Compound, Symmetry, System, Functional, Remark, Result
ordered CdS0.25Se0.75, Pmn2_1, "arsenic replacing selenium (As_{Se}) (site 1 of 2), 1 out of 12", HSE06 hybrid DFT, doubtful: it includes the strain energy of another functional's geometry, energy of substitution 2.68 eV
ZnHf5Sb3, P6_3/mcm, -, optPBE-vdW, -, "near-Fermi-level density of states (DOS, window half-width ≈ 0.4 eV) 0.481 states/eV per atom"
ordered FePd6Zn0.5Hg0.5, I4/mmm, -, r²SCAN-L, -, net magnetization 0.56 μB per atom
NbTaCN, P3m1, -, r2SCAN meta-GGA, -, "near-Fermi-level density of states (DOS, window half-width ≈ 0.2 eV) 0.495 states/eV per atom; average electron speed at the Fermi level 3.881 10⁵ m/s"
Ta4Co3IrGe4, R3m, -, DFT (PBEsol), -, mixing energy relative to TaCoGe and TaIrGe in the P-43m structure 14.60 meV per atom
GaAuCr4C2, P-6m2, -, HSE06 hybrid DFT, -, calculated VBM–CBM gap 0.00 eV
AgNiPt2, P4/mmm, -, EAM (force field), -, V/N 14.1 Å^3/atom
CuNiCoTi(110) surface, P4mm, slab thickness = 8.4 Å, r2SCAN meta-GGA, -, net magnetization 0.17 μB per atom
GaIn5P6, C2, -, MS0, -, orientationally averaged effective hole mass (harmonic average) 0.186 m_e
Zn2HgSeTe2, P3m1, "arsenic replacing selenium (As_{Se}) (next to 4 Zn), 1 out of 6", PBEsol+D3, doubtful, total spin magnetic moment of the cell 0.261 μ_B; highest spin magnetic moment among all atomic sites 0.052 μ_B
In5Ag2Sr(100) surface, Immm, slab thickness = 11.0 Å, BEEF-vdW, -, work function 4.07 eV
Ti2Ag, I4/mmm, "Cd substituting for Ti, 10% Cd", r2SCAN meta-GGA, -, unit-cell edge length a 2.929 angstrom; c 12.07 angstrom; average distance from the dopant site to its 12 nearest neighbors 2.902 angstrom; relative change in volume per atom 1.057 %
Cd3S2Te(10-10) surface, P6_3mc, slab thickness = 11.1 Å, DFT-LDA, -, electron affinity 4.76 eV
AlIn6As4Sb3, R3m, "neutral indium-site vacancy (V_{In}) (site 1 of 6), 42-atom host supercell", HSE06 hybrid DFT, doubtful, total spin magnetic moment of the cell 0.500 μ_B; highest spin magnetic moment among all atomic sites 0.274 μ_B
KLiZnO2, C2/m, -, DFT (PBEsol), -, V/N 12.6 Å^3/atom
Cu2BeI4, I-42m, -, HSE06 hybrid DFT, -, unit-cell edge length a 6.145 angstrom; c 11.32 angstrom; theoretical density 4.999 g cm⁻³; ⟨d_NN⟩ 2.481 angstrom; shortest nearest-neighbor distance 2.417 angstrom